DFT results

We ran DFT-r2SCAN on Ge5Pd3Pr2 (space group Ibam) and found that its colour CIELAB (L*) is 78, its colour CIELAB (a*) is 1, its colour CIELAB (b*) is 3 and its colour CIELAB (C*) is 3.

We ran DFT-r2SCAN on BaCaNi4Si2 (space group P-6m2) and found that its colour CIELAB (L*) is 73, its colour CIELAB (a*) is 3, its colour CIELAB (b*) is -3 and its colour CIELAB (C*) is 4.

When V5P2N (space group Pbam) is calculated with DFT-r2SCAN, the colour CIELAB (L*) is 81, the colour CIELAB (a*) is -1, the colour CIELAB (b*) is 2 and the colour CIELAB (C*) is 2.

When As2RhSr (space group Cmcm) is calculated with DFT-r2SCAN, the colour CIELAB (L*) is 72, the colour CIELAB (a*) is 0.00, the colour CIELAB (b*) is 3 and the colour CIELAB (C*) is 3.

We ran DFT-r2SCAN on CoP2Ta (space group Pnma) and found that its colour CIELAB (L*) is 74, its colour CIELAB (a*) is -1, its colour CIELAB (b*) is 1 and its colour CIELAB (C*) is 2.

We ran DFT-r2SCAN on Au3Ba4 (space group C2/m) and found that its colour CIELAB (L*) is 85, its colour CIELAB (a*) is -10, its colour CIELAB (b*) is 16 and its colour CIELAB (C*) is 19.

We ran DFT-r2SCAN on AlLa2Rh2 (space group Immm) and found that its colour CIELAB (L*) is 74, its colour CIELAB (a*) is 2, its colour CIELAB (b*) is -2 and its colour CIELAB (C*) is 3.

We ran DFT-r2SCAN on Ag4InSn3Sr2 (space group P-4m2) and found that its colour CIELAB (L*) is 76, its colour CIELAB (a*) is 11, its colour CIELAB (b*) is 12 and its colour CIELAB (C*) is 16.